[r²SCAN] intermetallic ScNiGa5 (space group P4/mmm): density = 6.73 g/cm³, energy above competing phases = -7 meV/atom, cohesive energy = 3.73 eV/atom, states at Fermi level = 0.34 per eV per atom
[r2SCAN+rVV10] AgMnP2Se6 (space group C2): formation energy = -0.32 eV per atom
[r²SCAN] Ti3SbN (space group Cmcm): density = 6.25 g/cm³, energy above competing phases = 12 meV/atom, cohesive energy = 5.39 eV/atom, states at Fermi level = 0.76 per eV per atom
[r²SCAN] La3Te2I5 (space group P21/m): computed least direct gap = 1.64 eV
[r2SCAN+rVV10] thallium arsenic selenide (space group R3m): shear modulus = 8 GPa, Young's modulus = 21 GPa
[PBE linear response] Co2SeS3 (space group P21), transition: Curie: Curie-Weiss temperature by linear response = 431 K, magnon bandwidth by linear response = 327 meV
[GGA-PBE] divanadium hydride (space group P4/nmm): net magnetic moment = 0.00 μB per atom
[r²SCAN] CoPdF6 (cobalt palladium fluoride) (space group R-3): net magnetic moment = 0.38 μB per atom
[r2SCANh] KFeIO6 (space group P312): band gap by r2SCANh = 1.24 eV, excess of the least direct gap over the band gap by r2SCANh = 0.10 eV
[r2SCAN+rVV10] CsZnSb (cesium zinc antimonide) (space group P-6m2): density = 4.98 g/cm³, energy above competing phases = -82 meV/atom, cohesive energy = 2.26 eV/atom
[r2SCAN+U fit to orders, mean field] ε-ferric oxyhydroxide, transition: Néel: mean-field Néel temperature by the fit to orders = 669 K
[GGA-PBE] Ca2YAs2 (calcium yttrium arsenide) (space group P-3m1): density = 3.36 g/cm³, energy above competing phases = 96 meV/atom, cohesive energy = 3.91 eV/atom, states at Fermi level = 0.41 per eV per atom